DFT results

Compound  Method  Remark  Result
Co3Mo gate electrode on a-Al2O3  r2SCAN meta-GGA  a learned potential made the glass; this method failed a lab check: effective work function on HfO₂  effective work function 4.416 eV
crystalline Nb3MoC4 gate electrode on a-ZrO2, with 4.5 O/nm² at the interface  r2SCAN meta-GGA  a learned potential made the glass; this method failed its lab check  effective work function 3.986 eV
CaRe on amorphous Al2O3  r2SCAN meta-GGA  a learned potential made the glass; this method failed a lab check: effective work function on HfO₂  effective work function 3.266 eV
crystalline W3Cr gate electrode on a-ZrO2, with 4.5 O/nm² at the interface  r2SCAN meta-GGA  a learned potential made the glass; this method failed its lab check  effective work function 4.110 eV
largely disordered NbNi gate electrode on a-ZrO2  r2SCAN meta-GGA  a learned potential made the glass; this method failed its lab check  effective work function 4.058 eV
crystalline HfTaN2 gate electrode on a-ZrO2, with 7 O/nm² at the interface  r2SCAN meta-GGA  a learned potential made the glass; this method failed its lab check  effective work function 4.040 eV
crystalline NiRh gate electrode on a-Al2O3  r2SCAN meta-GGA  a learned potential made the glass; this method failed its lab check  effective work function 5.057 eV
Al3Pd gate electrode on a-Al2O3  r2SCAN meta-GGA  a learned potential made the glass; this method failed a lab check: effective work function on HfO₂  effective work function 3.631 eV
Al3Sr on amorphous HfO2  r2SCAN meta-GGA  a learned potential made the glass; this method failed a lab check: effective work function on HfO₂  effective work function 3.213 eV
crystalline Nb3Ti gate electrode on a-ZrO2, with 7 O/nm² at the interface  r2SCAN meta-GGA  a learned potential made the glass; this method failed its lab check  effective work function 3.688 eV
La3Ru gate electrode on a-Al2O3  r2SCAN meta-GGA  a learned potential made the glass; this method failed a lab check: effective work function on HfO₂  effective work function 3.404 eV
BiCa gate electrode on a-ZrO2  r2SCAN meta-GGA  a learned potential made the glass; this method failed a lab check: effective work function on HfO₂  effective work function 3.583 eV
Co3Zr gate electrode on a-HfSiO4  r2SCAN meta-GGA  a learned potential made the glass; this method failed a lab check: effective work function on HfO₂  effective work function 4.072 eV
Zr on amorphous HfO2  r2SCAN meta-GGA  a learned potential made the glass; this method failed a lab check: effective work function on HfO₂  effective work function 3.498 eV
Zn3Ti gate electrode on a-HfO2  r2SCAN meta-GGA  a learned potential made the glass; this method failed a lab check: effective work function on HfO₂  effective work function 3.722 eV
Sr3Ca gate electrode on a-Al2O3  r2SCAN meta-GGA  a learned potential made the glass; this method failed a lab check: effective work function on HfO₂  effective work function 3.196 eV
largely disordered PdY gate electrode on a-ZrO2  r2SCAN meta-GGA  a learned potential made the glass; this method failed its lab check  effective work function 3.460 eV
crystalline Ru3Cd gate electrode on a-HfO2, with 4.5 O/nm² at the interface  r2SCAN meta-GGA  a learned potential made the glass; this method failed its lab check  effective work function 5.105 eV
crystalline Pt3Ni gate electrode on a-HfSiO4  r2SCAN meta-GGA  a learned potential made the glass; this method failed its lab check  effective work function 5.515 eV
largely disordered Ba3Y on amorphous HfSiO4 with 2 O/nm² between them  r2SCAN meta-GGA  a learned potential made the glass; this method failed its lab check  effective work function 3.377 eV
crystalline Ti3Au gate electrode on a-HfO2, with 4.5 O/nm² at the interface  r2SCAN meta-GGA  a learned potential made the glass; this method failed its lab check  effective work function 3.703 eV
Ca3Zr on amorphous Al2O3  r2SCAN meta-GGA  a learned potential made the glass; this method failed a lab check: effective work function on HfO₂  effective work function 3.418 eV
crystalline W3MoC4 on amorphous ZrO2 with 2 O/nm² between them  r2SCAN meta-GGA  a learned potential made the glass; this method failed its lab check  effective work function 4.680 eV
Ta3Y gate electrode on a-HfO2  r2SCAN meta-GGA  a learned potential made the glass; this method failed a lab check: effective work function on HfO₂  effective work function 3.369 eV
Os3Ni gate electrode on a-HfO2  r2SCAN meta-GGA  a learned potential made the glass; this method failed a lab check: effective work function on HfO₂  effective work function 4.350 eV
W3Tl on amorphous ZrO2  r2SCAN meta-GGA  a learned potential made the glass; this method failed a lab check: effective work function on HfO₂  effective work function 4.166 eV
crystalline Mo3TaN4 gate electrode on a-Al2O3, with 2 O/nm² at the interface  r2SCAN meta-GGA  a learned potential made the glass; this method failed its lab check  effective work function 4.177 eV
Ir3Pb gate electrode on a-Al2O3  r2SCAN meta-GGA  a learned potential made the glass; this method failed a lab check: effective work function on HfO₂  effective work function 4.457 eV
Os3Sr on amorphous HfSiO4  r2SCAN meta-GGA  a learned potential made the glass; this method failed a lab check: effective work function on HfO₂  effective work function 3.638 eV
largely disordered NbY on amorphous Al2O3 with 4.5 O/nm² between them  r2SCAN meta-GGA  a learned potential made the glass; this method failed its lab check  effective work function 3.137 eV
Ga3Nb gate electrode on a-SiO2  r2SCAN meta-GGA  a learned potential made the glass  effective work function 4.294 eV; electrode work function (WF) after interface cleavage 4.380 eV; unrelaxed W_ad 0.060 J/m2
crystalline Zr3HfN4 gate electrode on a-ZrO2, with 7 O/nm² at the interface  r2SCAN meta-GGA  a learned potential made the glass; this method failed its lab check  effective work function 4.158 eV